DFT results

[DFT (r2SCAN)] La2AuAl7 in P4mm, aluminum-site lead (site 2 of 5), 1 out of 28: substitution energy = 0.9 eV
[DFT (PBEsol)] X1-lutetium oxyorthosilicate, lutetium-site sodium (site 2 of 2), 1 out of 8 (remark: doubtful: the cell isn't fully relaxed): substitution energy = 9.0 eV
[MACE-MPA-0 (machine-learned potential)] Ti2SiMoC4 in P3m1, silicon-site lead (site 1 of 2), 1 out of 6: substitution energy = 2.5 eV
[hybrid DFT (HSE06)] In8As7Sb in R3, arsenic-site selenium (site 2 of 3), 1 out of 14: substitution energy = -0.1 eV